{"compound": "single Ti adatom on Ti(0001) with the in-plane lattice expanded by 3% in both directions", "method": "DFT (PBEsol)", "nearest-neighbor Ti distance at the saddle point of the minimum-barrier hop [angstrom]": 2.51, "perpendicular height at the transition state for the most favourable hop, referenced to the clean surface's highest atom [angstrom]": 1.82, "absolute value of the Hirshfeld-projected spin moment on the adatom, easiest-hop TS [μ_B]": 1.05}
{"compound": "amorphous-phase GeSe", "system": "reaction Ge-Ge + HCl → Ge-Cl + H-Ge of one molecule with one Ge-Ge bond, chosen typical bond 2.5 Å, attacked Ge 3×Se + 1×Ge, leaving Ge 4×Ge at 82°, 107°, 112° to the bond", "method": "rev-vdW-DF2 on r2SCAN+rVV10 geometries", "remark": "the same calculation in r2SCAN+rVV10 missed its lab check on reaction energies; a learned potential made the glass", "net reaction energy E_rxn (reference: molecule in vacuum and empty glass matrix, negative values favorable) [eV]": 0.27}
{"compound": "nitrided SiO2 layer on the basal faces of 4H-SiC", "system": "Si atom (bonded to 2 O at 1.65 to 1.66 Å, 1 C at 2.07 Å and 1 Si at 2.46 Å; 1.4 Å from the defect's centre; 1.5 Å into the amorphous SiO2 from the interface at the C face (000-1) of 4H-SiC) at an O vacancy (charge 0; 2.3 Å into the amorphous SiO2 from the interface at the C face (000-1) of 4H-SiC) in a stack", "method": "r2SCAN ΔSCF on HSE06 geometries", "remark": "atoms' shifts narrowly missed their lab check; one small model of the interface; the frozen core made Si's shifts 12% too large in test molecules; includes this model's interface dipole", "Si 2p XPS peak shift toward higher binding energy relative to the mean line inside defect-free 4H-SiC [eV]": 1.72}
{"compound": "the gas-phase protolysis IrCl3 + H2O2 → Ir(OOH)Cl2 + HCl", "method": "transition-state theory with Eckart tunneling on ωB97M-V//ωB97X-D3(BJ)", "remark": "this method missed its lab check on rates; overstated, as the saddle lies below the reactants; strong spin-orbit coupling is left out", "log₁₀ of the second-order rate constant (cm³ molecule⁻¹ s⁻¹) in the infinite-pressure limit at 100 °C": -11.5, "log₁₀ of the second-order rate constant (cm³ molecule⁻¹ s⁻¹) in the infinite-pressure limit at 200 °C": -11.9, "log₁₀ of the second-order rate constant (cm³ molecule⁻¹ s⁻¹) in the infinite-pressure limit at 300 °C": -12.2, "log₁₀ of the second-order rate constant (cm³ molecule⁻¹ s⁻¹) in the infinite-pressure limit at 400 °C": -12.5}
{"compound": "(111) surface of germanium with every outermost atom terminated by a single hydrogen atom", "system": "etch step (*Ge)GeH2Cl + HF(g) → *GeH + GeH2ClF(g) (HF breaking the last Ge-Ge back bond), 1.25 nm² surface cell", "method": "r2SCAN+rVV10", "change in zero-point energy from the adsorbed reactant to the transition state [eV]": -0.10, "ZPE correction to the transition-state energy relative to the separated reactants [eV]": -0.04, "ΔE_ZPE of adsorption into the pre-reaction state [eV]": 0.05, "zero-point correction ΔE_ZPE to the energy of reaction from isolated reactants to isolated products [eV]": 0.00}
{"compound": "wurtzite AlN", "space_group": "P63mc", "system": "Hf on Al's site next to Li on Al's site, charge +1, spin 1, about Cs symmetry, nucleus: N with 2 Al at 1.85 Å, 1 Li at 1.98 Å and 1 Hf at 1.99 Å, 3.22 Å from the atom with the most spin", "method": "hybrid DFT (HSE06)", "¹⁴N HFC principal value Aii (lowest in magnitude) [MHz]": 1.37, "¹⁴N HFC principal value Aii (second largest in magnitude) [MHz]": 2.19, "principal ¹⁴N hyperfine coupling constant of largest magnitude [MHz]": 5.59, "part of the ¹⁴N hyperfine constant a_iso due to core-electron spin polarization [MHz]": -1.55}
{"compound": "Ru impurity at the coincidence interface of (111)-oriented Rh and (0001)-oriented Ti", "system": "area per solute 1.00 nm², surface cell ratio 16:13, relative rotation 13.9°, residual Ti strain 1.6% / 1.6%", "method": "DFT (r2SCAN)", "remark": "not checked against measurements; an idealized interface, with no sites tried inside the Ti; a lower structure may exist; the conductor would break within itself first", "free-surface segregation energy E_seg (substitutional site in bulk Rh → Ti fracture surface, negative if bound) [eV]": -0.09}
{"compound": "non-crystalline SiOCN with 11 atom % H (represented by Si40O40N18C10H14)", "system": "reaction Si-O + HBr → Si-Br + H-O of one molecule with one Si-O bond, initial structure without the molecule, one site selected for a low TS, d(Si–O) = 1.63 Å, ∠Si–O–Si = 144°, neighbors: 4 O (attacked Si), 2 Si (leaving O)", "method": "r2SCAN+rVV10", "remark": "the glass is a bond-switching model", "atoms-in-molecules (AIM) charge on the Si undergoing attack [e]": 3.26, "leaving O Bader charge [e]": -1.63}
{"compound": "polar orthorhombic (Pca21) HfO2 with La on 12.5% of the cation sites and compensating vacancies on 3.12% of the O sites, with the dopants filling adjacent cation planes in turn, normal to the polar phase's b axis", "system": "stress-free, Hf28La4O62 cell, uniform polarization reversal with the polar and spacer layers swapping roles", "method": "HSE06 on r2SCAN+rVV10 geometries", "remark": "not checked against measurements; the band's highest image may be no saddle; may be too low, as this method's own top may lie elsewhere", "barrier height for polarization switching [meV per formula unit]": 33.3}
{"compound": "amorphous SiOₓ with x = 1.75 (modelled as Si40O70)", "system": "one He atom, at one cell's lowest site, centred 3.08 Å from the nearest atom of the undisturbed glass, closest contact He to O 3.10 Å", "method": "PBE0-D3(BJ) on r2SCAN+rVV10 geometries", "remark": "not checked against measurements; the glass is a bond-switching model", "insertion energy (from the gas phase, negative when bound) [eV]": -0.06}
{"compound": "single Pb adatom on a free-standing pristine InSe monolayer", "method": "RPBE on r2SCAN+rVV10 geometries", "remark": "the same calculation in r2SCAN+rVV10 missed its lab check", "transition-state energy for penetration relative to the free atom [eV]": 1.10}
{"compound": "vacuum-separated Hf0.5Zr0.5O2 (010) slab containing 4 cation planes and constructed from the non-centrosymmetric orthorhombic structure (space group Pca2_1)", "system": "spontaneous polarization along c, Hf/Zr/Hf/Zr plane sequence, top and bottom surfaces each with 2 H2O added per 27 Å²", "method": "PBEsol on r2SCAN+rVV10 geometries", "remark": "the same calculation in r2SCAN+rVV10 missed its lab check", "E_surf (mean of both faces, relative to the crystal and free H2O at 0 K) [J/m²]": -0.19}
{"compound": "a-SiO2 surface, F surface density 4.1 nm⁻²", "system": "etch step (*O)SiF3 + CF3(g) → *O• + SiF3(CF3)(g) (CF3• breaking the last Si-O back bond, from the Si side; once the site has reacted with 2 HF), site with one Si atom initially bonded to three F (1.56, 1.57, 1.57 Å) and one O (1.60 Å), 1.45 nm² surface cell", "method": "HSE06-D3(BJ)//r2SCAN+rVV10 with a ωB97M-V cluster correction", "remark": "not checked against measurements; one patch of a glass that a learned potential made; one site of one small amorphous model; other bonds change too; the surface is metastable, as it has a lower form", "ΔEr from isolated reactants to desorbed products [eV]": 2.99, "ΔE_rxn (separated reactants → adsorbed products, before desorption) [eV]": 2.44, "product desorption energy [eV]": 0.54}
{"compound": "pristine (10-10)-oriented slab of wurtzite-phase ZnO", "system": "O atom (in ClMoO2; bonded to Mo, and to Zn of the surface) of reacted MoO2Cl2 (split into ClMoO2 (on O and Zn) and Cl (on Zn)), adsorbed at a surface density of 0.75 × 10¹⁴ per cm²", "method": "HSE06 ΔSCF on r2SCAN+rVV10 geometries", "remark": "not checked against measurements; other products may be lower", "EB(O 1s) − EB(O 1s, O bonded to Mo in MoO2Cl2 gas) [eV]": -2.86}
{"compound": "In-Ga-Zn oxide (amorphous, 2:3:1 metal atomic ratio)", "system": "O atom (bonded to 1 In, 1 Ga and 1 Zn; 2.75 Å from the defect) at an O vacancy with one H 2.5 Å away (charge -1; as H on metal; the missing O was bonded to 2 In, 1 Ga and 1 Zn; the metals nearest to the vacant site are In at 1.6 Å, Ga at 1.7 Å, Zn at 2.3 Å, In at 2.6 Å and In at 3.5 Å)", "method": "LAK on r2SCAN geometries", "remark": "such values missed their lab check; a learned potential made the glass; metals trap two of the electrons, and in HSE06 such forms are almost never as stable as charge +1", "¹⁷O quadrupolar coupling constant C_Q [MHz]": 4.76}
{"compound": "CH2OH on Rh(111) + 2.5 Me-amd/nm² precoverage", "system": "1.57 nm² cell, Me-amd: N,N'-dimethylacetamidinate", "method": "rev-vdW-DF2", "remark": "this method missed its lab check on clean surfaces; the clean surface's cell may differ in width", "ΔΔE_ads vs. clean surface (positive = weaker binding) [eV]": 0.02}
{"compound": "monoclinic ZrO2", "space_group": "P21/c", "system": "Cl on O's site next to La on Zr's site, in its lowest form at each charge", "method": "DD-r2SCAN", "remark": "its two charges lie on unlike sites or axes; not checked against measurements", "ε(2+/0) − Ev [eV]": 0.98, "∂(ε(+2/0) − E_VBM)/∂P [meV/GPa]": -17, "rate of change with pressure of EC − ET for the (+2/0) level [meV/GPa]": 19}
{"compound": "unmodified silver (111)", "system": "ordered monolayer of the alkyne C8H6 (R-C≡CH → RCC* + ½ H2, R = phenyl)", "method": "rev-vdW-DF2", "remark": "not checked against measurements; a small difference, which magnifies errors", "reaction energy per additional molecule as coverage goes from 3.47 to 3.97 nm⁻² (negative if favourable) [eV]": -1.0, "reaction energy per additional molecule as coverage goes from 3.97 to 4.63 nm⁻² (negative if favourable) [eV]": -0.8}
{"compound": "subsurface interstitial C under the Si/Ti-terminated Ti5Si3(0001) surface", "system": "2.1 C atoms/nm², most stable site up to 2.15 Å deep", "method": "RPBE on rescaled rev-vdW-DF2 geometries", "remark": "the same calculation in rev-vdW-DF2 missed its lab check on pure metals", "carbon absorption energy from CH4 gas with release of 2 H2 to the gas phase (positive = endothermic) [eV]": -0.80, "ΔE relative to on-surface C [eV]": -2.05}
{"compound": "conversion of one adsorbed H2O2 to 2 adsorbed OH species on the molybdenum (110) surface precovered by CO at an areal density of 12.5 per nm²", "system": "surface cell area 1.12 nm²", "method": "rev-vdW-DF2", "remark": "this method missed its lab check on clean surfaces' barriers; no saddle was found on the path", "Ea along the proposed path (from the adsorbed reactant) [eV]": 0.00, "proposed-path E_max relative to infinitely separated product adsorbates [eV]": 4.84}
{"compound": "iridium(IV) oxide (IrO2)", "space_group": "P42/mnm, tetragonal", "system": "dissolved Os, rich limits from the elemental reference phases or the onset of spontaneous vacancy formation, neglecting secondary compound phases", "method": "RPBE on r2SCAN geometries", "remark": "the same calculation in r2SCAN missed its lab check", "activation energy for Ir-vacancy-mediated diffusion at equilibrium under Ir-rich conditions, referenced to the most stable site [eV]": 6.23, "O-rich equilibrium activation enthalpy of diffusion via V_Ir, with its most stable site as the zero of energy [eV]": 4.40}
{"compound": "polar orthorhombic (Pca21) Hf0.5Zr0.5O2 with Al on 6.25% of the cation sites, Ti on 3.12% of the cation sites and compensating vacancies on 1.56% of the O sites", "system": "stress-free, one quasi-random Zr15Hf14Al2TiO63 cell, single domain, axis 1 the long one and 3 along the polarization as counted from fluorite", "method": "r2SCAN+rVV10", "remark": "not checked against measurements", "elastic modulus C44 [GPa]": 73, "elastic modulus C55 [GPa]": 54, "elastic modulus C66 [GPa]": 102}
{"compound": "the reaction C2H5* → CH3* + CH2* on Co/Si-terminated CoSi2(110)", "method": "harmonic transition-state theory on r2SCAN+rVV10//rev-vdW-DF2", "remark": "the same calculation in rev-vdW-DF2 missed its lab check on barriers", "log10(k1/s⁻¹), forward step, T = 200 °C": -1.8, "log10(k1/s⁻¹), forward step, T = 300 °C": 0.8, "log10(k1/s⁻¹), forward step, T = 400 °C": 2.6, "log10 kb (s⁻¹ per site, unit coverages) at 300 °C": -3.1}
{"compound": "gas-phase reaction between PtCl2(CO)2 and GeH3 yielding PtCl(CO)2 and GeH3Cl by abstraction", "method": "ωB97M-V//ωB97X-D3(BJ)", "remark": "this method missed its lab check on activation energies; strong spin-orbit coupling is left out", "ΔH‡(298 K) relative to separated reactants on the doublet surface [kJ mol⁻¹]": -29.1}
{"compound": "H2/a-HfO2 (6.7 F nm⁻²)", "system": "undissociated, 0.84 molecules/nm²", "method": "r2SCAN+rVV10", "remark": "one small patch, and a learned potential made the glass; the surface is metastable, as it has a lower form", "shortest H(adsorbate)-Hf(surface) bond length [angstrom]": 2.50, "largest-magnitude change in H-H bond length on adsorption (signed) [angstrom]": 0.009}
{"compound": "the gas-phase ligand exchange WH(O)Cl3 + AlH3 → WH2(O)Cl2 + AlH2Cl", "method": "ωB97X-D3(BJ)", "first reactant's reacting W–Cl bond length [angstrom]": 2.27, "W–Cl Mayer bond order in the first reactant (reacting bond)": 1.13, "Hirshfeld atomic charge on tungsten in reactant 1 [e]": 0.64, "reacting Al-H bond distance in reactant 2 [angstrom]": 1.59, "Mayer bond order of the reacting Al-H bond in the second reactant": 0.95, "Hirshfeld charge on Al in the second reactant [e]": 0.49}
{"compound": "wurtzite gallium mononitride", "space_group": "P63mc, hexagonal", "system": "Mn–Be defect pair (Mn_Ga–Be_i), charge +1, spin 5/2, about Cs symmetry, nucleus: N with 1 Be at 1.66 Å, 3 Ga at 1.98 to 2.06 Å and 1 Mn at 2.18 Å, 2.18 Å from the atom with the most spin, mean of 2 alike", "method": "PBEsol on HSE06 geometries", "¹⁴N Fermi contact hyperfine constant [MHz]": 3.32, "dipolar hyperfine coupling T of ¹⁴N (A∥ = A_iso + 2T) [MHz]": 0.50, "¹⁴N nuclear quadrupole coupling constant [MHz]": -0.99, "∫(ρ↑ − ρ↓) dV over the atom's Voronoi cell [electrons]": 0.086}
{"compound": "gaseous Rh(PH2)Cl2", "method": "PBE0-D3(BJ)//ωB97X-D3(BJ)", "remark": "the singlet is spin-contaminated, so the true gap may be twice this", "ES − ET [kJ mol⁻¹]": 13.8}
{"compound": "4H-SiC", "space_group": "P63mc", "system": "vanadium (V, which isn't a vacancy) on Si's site next to a vacancy of C, 4H polytype, charge +2, spin 1/2, on the hexagonal site of C and the quasi-cubic site of Si, about Cs symmetry, nucleus: Si with 4 C at 1.87 to 1.89 Å, 3.11 Å from the atom with the most spin, mean of 2 alike", "method": "r2SCAN on HSE06 geometries", "remark": "the isotropic part lacks core polarization", "Si-29 contact hyperfine constant [MHz]": -19.8, "anisotropic part b of the silicon-29 hyperfine interaction (where A∥ = a + 2b) [MHz]": -1.46}
{"compound": "reactant complex of the gas-phase oxidative addition Ru(chd)(CO)2 + PH3 → RuH(PH2)(chd)(CO)2", "system": "singlet; chd: 1,3-cyclohexadiene", "method": "ωB97X-D3(BJ)", "entropy relative to the separated reactants at 298 K and 1 bar [J/(mol K)]": -158.4, "sum of Hirshfeld atomic charges Σq over the fragment from reactant 1 [e]": -0.14}
{"compound": "HfO2/SiO2/Si(001)", "system": "O atom (bonded to 2 Si at 1.62 Å with an angle of 147°; 3.4 Å from the defect's centre; 2.5 Å into the amorphous SiO2 from the Si/SiO2 interface at the channel's upper face) at a Si dangling bond (backed by two Si and one O) with added NH2 (charge 0; 0.2 Å into the amorphous SiO2 from the Si/SiO2 interface at the channel's upper face) in a stack", "method": "r2SCAN ΔSCF on HSE06 geometries", "remark": "atoms' shifts narrowly missed their lab check; one small model of the interface", "XPS binding-energy shift of O 1s from the same atom's defect-free value [eV]": 0.10}
{"compound": "zinc-blende aluminum monophosphide", "space_group": "F-43m, cubic", "system": "interstitial Ni (Ni_i), N_defect = 1E+20 cm-3, zero defect charge", "method": "HSE06 (partly with r2SCAN force constants) + T-matrix and Boltzmann transport", "remark": "the same calculation in r2SCAN missed its lab check; rough, as an atom is too loosely held to be harmonic", "κL at 200 K [W m-1 K-1]": 91.2, "κL at 400 K [W m-1 K-1]": 49.5, "κL at 600 K [W m-1 K-1]": 33.7}